Computed values

We ran HSE06 on GePH in Cmc2$_{1}$, #36 and found that its computed E$_{g}$ is 1.94 eV.
When La$_{2}$MgMnSe$_{5}$ in Cmc2$_{1}$, #36 is calculated with HSE06, the computed E$_{g}$ is 1.69 eV.
We ran HSE06 on wurtzite-derived Mg$_{2}$SbN$_{3}$ and found that its computed E$_{g}$ is 2.70 eV.
We ran HSE06 on C$_{17}$H$_{19}$IN$_{2}$O in P$\bar{1}$, #2 and found that its computed E$_{g}$ is 2.99 eV.
When CaRh2Si2 in I4/mmm is calculated with HSE06, the computed E$_{g}$ is 0.00 eV.
When Ca$_{2}$MgUS$_{6}$ in P2$_{1}$/c, #14 is calculated with r²SCAN, the computed E$_{g}$ is 1.17 eV.
When NaSr$_{2}$LaSe$_{4}$ in P2/m, #10 is calculated with HSE06, the computed E$_{g}$ is 2.24 eV.
We ran HSE06 on RbK4Np3O12 in Im-3m, cubic and found that its computed E$_{g}$ is 2.85 eV.
We ran HSE06 on C$_{2}$H$_{3}$N in P2$_{1}$/c, #14 and found that its computed E$_{g}$ is 8.19 eV.
We ran HSE06 on AgCrSnCl6 in P312 and found that its computed E$_{g}$ is 2.07 eV.
When ScRu4ZnGa2 in P4/mmm is calculated with r²SCAN, the computed E$_{g}$ is 0.00 eV.
We ran HSE06 on NaYSi$_{2}$O$_{6}$ in P2$_{1}$/c, #14 and found that its computed E$_{g}$ is 6.54 eV.
We ran r²SCAN on Ti$_{4}$W$_{2}$Ga$_{3}$C$_{3}$ in C2/c, #15 and found that its computed E$_{g}$ is 0.00 eV.
We ran r²SCAN on Mg$_{4}$PdAg$_{3}$ in P4/mmm, #123 and found that its computed E$_{g}$ is 0.00 eV.
We ran GW (G0W0 from r2SCAN) on Mg3MoN4 in Pmn21 and found that its computed E$_{g}$ is 4.73 eV.
When Ag$_{2}$GaCrO$_{4}$ in P$\bar{3}$m1, #164 is calculated with HSE06, the computed E$_{g}$ is 2.43 eV.